Simulation summary

When amorphous Ga16Ge50S34 is calculated with r2SCAN+rVV10 (remark: a learned potential made the glass), the electronic dielectric constant is 15.8 and the static dielectric constant is 23.6.

We ran r2SCAN+rVV10 on amorphous Zr0.37La0.36Hf0.27OxNy (N/(N+O) = 0.1) (remark: a learned potential made the glass) and found that its electronic dielectric constant is 4.62 and its static dielectric constant is 23.2.

When amorphous Si0.75Zr0.25OxNy (N/(N+O) = 0.59) is calculated with r2SCAN+rVV10 (remark: a learned potential made the glass), the electronic dielectric constant is 4.07 and the static dielectric constant is 11.5.

We ran r2SCAN+rVV10 on amorphous As44Ga20Se36 (remark: a learned potential made the glass) and found that its electronic dielectric constant is 10.0 and its static dielectric constant is 13.7.

We ran r2SCAN+rVV10 on amorphous In41Sn36Al23 oxide (remark: a learned potential made the glass) and found that its electronic dielectric constant is 4.01 and its static dielectric constant is 14.3.

We ran r2SCAN+rVV10 on amorphous In0.64Zn0.36O1.32 (remark: a learned potential made the glass) and found that its electronic dielectric constant is 4.57 and its static dielectric constant is 15.4.

When amorphous Zr0.61Ta0.33Nb0.06O2.195 is calculated with r2SCAN+rVV10 (remark: a learned potential made the glass), the electronic dielectric constant is 4.57 and the static dielectric constant is 22.5.

We ran r2SCAN+rVV10 on amorphous Ti0.63Si0.24La0.13O1.935 (remark: a learned potential made the glass) and found that its electronic dielectric constant is 4.30 and its static dielectric constant is 19.5.

When amorphous Hf0.53Y0.47OxNy (N/(N+O) = 0.22) is calculated with r2SCAN+rVV10 (remark: a learned potential made the glass), the electronic dielectric constant is 4.76 and the static dielectric constant is 21.5.

We ran r2SCAN+rVV10 on amorphous Si56Al30B14 oxide (remark: a learned potential made the glass) and found that its electronic dielectric constant is 2.27 and its static dielectric constant is 4.77.

When amorphous Ge12Sb19Se69 is calculated with r2SCAN+rVV10 (remark: a learned potential made the glass), the electronic dielectric constant is 8.44 and the static dielectric constant is 16.0.

We ran r2SCAN+rVV10 on amorphous La0.76Ba0.18Hf0.06O1.44 (remark: a learned potential made the glass) and found that its electronic dielectric constant is 4.15 and its static dielectric constant is 24.8.